Calculated properties

We ran transition-state theory on optB88-vdW//r²SCAN+rVV10 on H2O adsorbed on a full inhibitor layer of (dimethylamino)trimethylsilane (bound by SiMe3(NMe2) → SiC5H14N* + ½ H2; 1.9 per nm²) on clean Ru(0001) (1.57 nm² cell, gas at 10 Pa) (remark: r2SCAN+rVV10 missed its lab check on layers' densities and losses) and found that its log10 of the equilibrium fractional coverage by the intact molecule, ignoring reactions (250 °C) is -8.0. When a Zn atom (bonded to 4 O at 1.90 to 2.08 Å) in amorphous InGaZnO_x (In/Ga/Zn molar ratio 2/1/1) (defect-free, quenched sample 7) is calculated with LAK on r²SCAN geometries (remark: such values missed their lab check; a learned potential made the glass), the quadrupole coupling C_Q of ⁶⁷Zn is -21.4 MHz. We ran r²SCAN+rVV10 on a single Ir adatom at a B step (with a triangular microfacet), with In in every second site of its edge, of Ir(111) (remark: the adatom is metastable, as it's lower once it enters or rearranges the surface; the added element's arrangement is assumed) and found that its distance to the nearest Ir atom (at the step's foot) is 2.48 Å, its Bader charge (at the step's foot) is -0.19 e and its magnitude of its Hirshfeld spin moment (at the step's foot) is 0.08 μB. We ran r²SCAN-D4//ωB97X-D3(BJ) on the gas-phase dissociative electron attachment e⁻ + Hf(NMe2)(OH) → Hf(OH) + NMe2⁻ (remark: not checked against measurements) and found that its thermochemical threshold energy at 0 K is 3.23 eV.